With RPBE//r²SCAN+rVV10, we obtain for the etch step (*Si)SiF3 → *SiF + SiF2(g) (SiF2 leaving; once the site has reacted with 2 F2; Ge in place of one of the site's Si neighbours) on Si(100)-(2×1):F with one F on each dimer atom (1.18 nm² cell) (remark: r2SCAN+rVV10 missed its lab check on barriers) an activation energy E$_a$ of 1.95 eV, a reverse barrier from an intermediate of -0.02 eV and a maximum energy climb along the path through desorption, from any state to a later one of 2.01 eV.
With optB88-vdW//r²SCAN+rVV10, we obtain for the reaction BuSH → SBu* + H* (by S-H scission; BuSH = butanethiol) on hydroxylated monoclinic ZrO$_2$($\bar{1}$11) with 4.5 bridging OH nm⁻² (1.33 nm² cell) (remark: r2SCAN+rVV10 missed its lab check on barriers; includes a rearrangement of the surface) an E$_a$ from the adsorbed state of 0.22 eV.
Calculations on the reaction O-Mo(NMe2)3* → O-Mo(NMe2)(NMeCH2)* + HNMe2 (hydrogen transfer between ligands; following O-H* + Mo(NMe2)4 → O-Mo(NMe2)3* + HNMe2; the grafted Mo is bonded to one O of the surface) on hydroxylated α-cristobalite SiO$_2$(101) with 4.9 single silanols per nm² (1.63 nm² cell) with HSE06-D3(BJ)//r²SCAN+rVV10 (remark: not checked against measurements; a spin crossing wasn't calculated) yield a reaction barrier of 1.68 eV, a reverse barrier from the adsorbed products of 1.08 eV and an overall barrier height, largest energy difference between any state and a later, higher one, counting desorption of 1.68 eV.
With optB88-vdW//r²SCAN+rVV10, we obtain for the reaction Si-H* + Si2H6 → Si-SiH2(SiH3)* + H2 on H-terminated Si$_{0.5}$Ge$_{0.5}$(100)-(2×1) (one H per dimer atom) (1.22 nm² cell) (remark: r2SCAN+rVV10 missed its lab check on barriers; one random arrangement of the alloy; other bonds change too) an E$_a$ from the adsorbed state of 2.04 eV and a TS energy relative to separated reactants of 1.58 eV.